Calculations on monoclinic Ba$_4$CaMg$_3$Ge$_4$ (space group Pm, no. 6) with DFT (LDA) (remark: doubtful: it includes the strain energy of another functional's geometry) yield an enthalpy of mixing ΔH$_{mix}$ from the Pnma end members BaCaGe and BaMgGe of 3.883 meV per atom.